Calculated properties

RPBE ΔSCF on r²SCAN+rVV10 geometries gives a surface W atom (bonded to 10 W, and to 3 C of the adsorbate; level with the adsorbate-free surface's top heavy atom) beside intact adsorbed PhSH on clean W(110) (coverage = 0.88/nm2) (remark: its lab check passed, but had no case like this; at best metastable, as a reacted form is lower) a binding energy of the W 4f7/2 photoemission line (zero at the Fermi level, calibrated using one measured line) of 31.20 eV and an EB(W 4f7/2) − EB(substrate W 4f7/2) of -0.19 eV.